Simulation summary

bixbyite In₂O₃ (space group Ia3̄, #206), Sn incorporated on the In sublattice, lowest-energy configuration for each charge state / DD-r2SCAN (remark: not checked against measurements) / lowest principal value of the elastic dipole (positive if it expands the crystal) (charge +1, Fermi level at the valence band top): -2.9 eV / middle principal value of the elastic dipole (positive if it expands the crystal) (charge +1, Fermi level at the valence band top): -2.9 eV / highest principal value of the elastic dipole (positive if it expands the crystal) (charge +1, Fermi level at the valence band top): -1.1 eV